{"compound": "KRbS", "space_group": "F-43m", "method": "PET-MAD-S 1.6 (machine-learned potential)", "longitudinal speed of sound in a polycrystal [km/s]": 3.522, "transverse speed of sound in a polycrystal [km/s]": 1.839, "elastic Debye temperature [K]": 184.9}
{"compound": "ordered Mg0.25Zn0.75Se", "space_group": "P-43m", "method": "MACE-MPA-0+D3(BJ) (machine-learned potential)", "longitudinal speed of sound in a polycrystal [km/s]": 4.401, "transverse speed of sound in a polycrystal [km/s]": 2.219, "elastic Debye temperature [K]": 258.2}
{"compound": "Pb4SrSe2S3", "space_group": "Immm", "method": "DFT (PBEsol)", "longitudinal speed of sound in a polycrystal [km/s]": 3.619, "transverse speed of sound in a polycrystal [km/s]": 2.004, "elastic Debye temperature [K]": 221.4}
{"compound": "FeCrW2", "space_group": "Fm-3m", "method": "MACE-MPA-0 (machine-learned potential)", "longitudinal speed of sound in a polycrystal [km/s]": 5.346, "transverse speed of sound in a polycrystal [km/s]": 2.577, "elastic Debye temperature [K]": 361.8}
{"compound": "PtSc3O", "space_group": "Pm-3m", "method": "MACE-MPA-0 (machine-learned potential)", "longitudinal speed of sound in a polycrystal [km/s]": 5.132, "transverse speed of sound in a polycrystal [km/s]": 2.732, "elastic Debye temperature [K]": 356.7}
{"compound": "SnPt7", "space_group": "Fm-3m", "method": "GFN1-xTB (tight binding)", "longitudinal speed of sound in a polycrystal [km/s]": 3.473, "transverse speed of sound in a polycrystal [km/s]": 0.847, "elastic Debye temperature [K]": 112.8}
{"compound": "W2NbZrC2", "space_group": "Pm", "method": "DFT (PBEsol)", "longitudinal speed of sound in a polycrystal [km/s]": 5.963, "transverse speed of sound in a polycrystal [km/s]": 3.296, "elastic Debye temperature [K]": 458.6}
{"compound": "PdNi3O4", "space_group": "Fmmm", "method": "DFT (PBEsol)", "longitudinal speed of sound in a polycrystal [km/s]": 6.213, "transverse speed of sound in a polycrystal [km/s]": 2.696, "elastic Debye temperature [K]": 417.1}
{"compound": "RbSrMg4", "space_group": "F-43m", "method": "MACE-MPA-0 (machine-learned potential)", "longitudinal speed of sound in a polycrystal [km/s]": 3.946, "transverse speed of sound in a polycrystal [km/s]": 2.248, "elastic Debye temperature [K]": 230.6}
{"compound": "Al2PtNi2Ca", "space_group": "Cmmm", "method": "HSE06 hybrid DFT", "longitudinal speed of sound in a polycrystal [km/s]": 5.586, "transverse speed of sound in a polycrystal [km/s]": 3.260, "elastic Debye temperature [K]": 429.4}
{"compound": "AlZnB4", "space_group": "Immm", "method": "DFT (PBEsol)", "longitudinal speed of sound in a polycrystal [km/s]": 8.515, "transverse speed of sound in a polycrystal [km/s]": 4.628, "elastic Debye temperature [K]": 748.7}
{"compound": "Au7Fe", "space_group": "Fm-3m", "method": "MACE-MPA-0 (machine-learned potential)", "remark": "not the ground state", "longitudinal speed of sound in a polycrystal [km/s]": 2.987, "transverse speed of sound in a polycrystal [km/s]": 1.085, "elastic Debye temperature [K]": 141.0}
{"compound": "TaNi2In", "space_group": "Fm-3m", "method": "PET-OMAD-S (machine-learned potential)", "longitudinal speed of sound in a polycrystal [km/s]": 4.614, "transverse speed of sound in a polycrystal [km/s]": 2.116, "elastic Debye temperature [K]": 293.3}
{"compound": "Y2IrNi3", "space_group": "R-3m", "method": "DFT (PBEsol)", "longitudinal speed of sound in a polycrystal [km/s]": 4.863, "transverse speed of sound in a polycrystal [km/s]": 2.432, "elastic Debye temperature [K]": 326.4}
{"compound": "RhScS", "space_group": "F-43m", "method": "DFT (PBEsol)", "longitudinal speed of sound in a polycrystal [km/s]": 5.544, "transverse speed of sound in a polycrystal [km/s]": 2.466, "elastic Debye temperature [K]": 324.3}
{"compound": "Hg3Mg2Zn2Se7", "space_group": "P1", "method": "DFT (PBEsol)", "longitudinal speed of sound in a polycrystal [km/s]": 3.549, "transverse speed of sound in a polycrystal [km/s]": 1.697, "elastic Debye temperature [K]": 191.7}
{"compound": "GaAlInP2Sb", "space_group": "Cm", "method": "DFT (PBEsol)", "longitudinal speed of sound in a polycrystal [km/s]": 4.898, "transverse speed of sound in a polycrystal [km/s]": 2.708, "elastic Debye temperature [K]": 308.7}
{"compound": "Ga2InRu6Hf3", "space_group": "Immm", "method": "DFT (PBEsol)", "longitudinal speed of sound in a polycrystal [km/s]": 5.088, "transverse speed of sound in a polycrystal [km/s]": 2.602, "elastic Debye temperature [K]": 349.1}
{"compound": "Ir6Zn3Zr2Al", "space_group": "Immm", "method": "DFT (PBEsol)", "longitudinal speed of sound in a polycrystal [km/s]": 4.898, "transverse speed of sound in a polycrystal [km/s]": 2.491, "elastic Debye temperature [K]": 339.4}
{"compound": "Sc3YS4", "space_group": "Pm-3m", "method": "r2SCAN meta-GGA", "longitudinal speed of sound in a polycrystal [km/s]": 6.751, "transverse speed of sound in a polycrystal [km/s]": 3.785, "elastic Debye temperature [K]": 472.3}
{"compound": "half-Heusler RhZrSb", "method": "PET-OMAD-S (machine-learned potential)", "longitudinal speed of sound in a polycrystal [km/s]": 4.927, "transverse speed of sound in a polycrystal [km/s]": 2.592, "elastic Debye temperature [K]": 316.3}
{"compound": "Pt7Te", "space_group": "Fm-3m", "method": "PET-MAD-S 1.6 (machine-learned potential)", "longitudinal speed of sound in a polycrystal [km/s]": 3.540, "transverse speed of sound in a polycrystal [km/s]": 1.191, "elastic Debye temperature [K]": 159.8}
{"compound": "Ir9Ti2Hf", "space_group": "P-3m1", "method": "DFT (PBEsol)", "longitudinal speed of sound in a polycrystal [km/s]": 5.367, "transverse speed of sound in a polycrystal [km/s]": 3.005, "elastic Debye temperature [K]": 409.1}
{"compound": "Nb5Zr", "space_group": "Cmmm", "method": "DFT (PBEsol)", "longitudinal speed of sound in a polycrystal [km/s]": 4.764, "transverse speed of sound in a polycrystal [km/s]": 1.685, "elastic Debye temperature [K]": 217.0}